Simulation summary

Compound; Space group; System; Theory; Remark; Net moment [μB/atom]
WFeSi2; Amm2; -; PW91; -; 0.23
WFe; P4/nmm; superlattice with 2/2 periodicity; RPBE; not the ground state; 0.83